DFT results

At the r2SCAN molecular dynamics level, the recoil ejection of HfCl4 from the surface of reconstructed bare monoclinic HfO<sub>2</sub>(001) with O then replaced by 2 Cl at 5.7 per nm² (kick along the outward normal to the group HfCl4 as a whole with ligands that it shared with its neighbours, which has 2 Hf-O and 3 Cl-Hf bonds to the surface and whose Hf lies 2.26 Å below the highest atom, 1.06 nm² cell at 0 K) (remark: not checked against measurements; may be off, as the trajectory didn't conserve energy well) shows an outward kinetic energy left to the HfCl4 once it has escaped (estimated after a recoil of 6.713 eV) of 0.39 eV.